Computed values

Ca2In in Pnma, (001) surface, ending in Ca over In by DFT-r2SCAN -> outer atoms move out from slab middle (Ca) 0.02 Å
tetragonal Ca₄Pt₃Au intermetallic in P4/mmm, tetragonal, (101)-oriented surface, a half-occupied layer of PtAu termination above 2 Ca by DFT-r2SCAN -> outer atoms move out from slab middle (Pt) -0.38 Å, outer atoms move out from slab middle (Au) -0.35 Å
(001)-oriented orthorhombic gadolinium scandium sulfide GdScS₃ surface in Pnma, orthorhombic, 2 S termination above S by DFT-r2SCAN -> outer atoms move out from slab middle (S) -0.07 Å
TlFe2Se2 in Cmcm, (110) surface, ending in Se over Tl by DFT-r2SCAN -> outer atoms move out from slab middle (Se) 0.14 Å
MgB9N in R-3m, (0001) surface, ending in Mg over 3 B by DFT-r2SCAN -> outer atoms move out from slab middle (Mg) -0.08 Å
TiNb2C3 in C2/m, (131) surface, ending in TiNb2C3 over TiNb2C3 by DFT-r2SCAN -> outer atoms move out from slab middle (C) 0.02 Å, outer atoms move out from slab middle (Nb) -0.13 Å, outer atoms move out from slab middle (Ti) -0.13 Å
(112)-oriented scheelite-type silver pertechnetate surface, O termination above O, O and O by DFT-r2SCAN -> outer atoms move out from slab middle (O) 0.12 Å
(101)-oriented tetragonal thallium chloride TlCl₂ surface in I4₁/a, tetragonal, TlCl termination above Cl by r²SCAN+rVV10 -> outer atoms move out from slab middle (Cl) 0.09 Å, outer atoms move out from slab middle (Tl) -0.21 Å
Ba2InAlSe5 in Cmc21, (010) surface, ending in In over Se by r²SCAN+rVV10 -> outer atoms move out from slab middle (In) -0.76 Å
(011̄)-oriented triclinic disodium manganese diphosphate surface in P1̄, triclinic, NaO termination above O by r²SCAN+U -> outer atoms move out from slab middle (Na) -0.37 Å, outer atoms move out from slab middle (O) 0.10 Å
(110)-oriented orthorhombic strontium iridium silicide SrIrSi₂ surface in Cmcm, orthorhombic, Sr termination above Si by DFT-r2SCAN -> outer atoms move out from slab middle (Sr) -0.07 Å
GeO2 in Pna21, (100) surface, ending in O over Ge, O and O by DFT-r2SCAN -> outer atoms move out from slab middle (O) -2.36 Å
WMo3 in C2/m, (100) surface, ending in WMo3 over WMo3 by DFT-r2SCAN -> outer atoms move out from slab middle (Mo) -0.08 Å, outer atoms move out from slab middle (W) -0.09 Å
(100)-oriented cubic lanthanum hexaboride surface in Pm3̄m, cubic, a half-occupied layer of La termination above B by DFT-r2SCAN -> outer atoms move out from slab middle (La) -0.23 Å
monoclinic BaNiIn intermetallic in C2/m, monoclinic, (100)-oriented surface, In termination above Ba by DFT-r2SCAN -> outer atoms move out from slab middle (In) -0.11 Å
C32H28CaO14PbS4 in C2/m, (010) surface, ending in 2 H over C2S by r²SCAN+rVV10 -> outer atoms move out from slab middle (H) -0.55 Å